r2SCAN+rVV10 run on a-Si0.95Ca0.05O1.95 (remark: a learned potential made the glass) finished: mean Z*_Ca = 2.31 e, mean Z*_O = -1.62 e, mean Z*_Si = 3.21 e
r2SCAN+rVV10 run on amorphous Si74Y26 oxynitride with 58% N (remark: a learned potential made the glass) finished: Cahill–Pohl κ_min at 300 K = 1.3 W/m·K, Cahill-Pohl minimum thermal conductivity at high temperature = 1.6 W/m·K, longitudinal sound velocity = 7.15 km s⁻¹, transverse sound speed cT = 4.03 km s⁻¹
r2SCAN+rVV10 run on a-Ge35Se15Te50 (remark: a learned potential made the glass) finished: cv (harmonic, 500 K) = 0.243 J g⁻¹ K⁻¹, cv (harmonic, 600 K) = 0.244 J g⁻¹ K⁻¹
r2SCAN+rVV10 run on a-In0.35Mg0.29Sn0.23Hf0.13O1.535 (remark: a learned potential made the glass; this method failed its lab check; its conductivities tend to be low) finished: Allen–Feldman thermal conductivity κAF at T = 100 K = 0.421 W/m·K, Allen–Feldman thermal conductivity κAF at T = 150 K = 0.579 W/m·K, Allen–Feldman thermal conductivity κAF at T = 200 K = 0.693 W/m·K, Allen–Feldman thermal conductivity κAF at T = 250 K = 0.773 W/m·K, Allen–Feldman thermal conductivity κAF at T = 400 K = 0.896 W/m·K, Allen–Feldman thermal conductivity κAF at T = 500 K = 0.932 W/m·K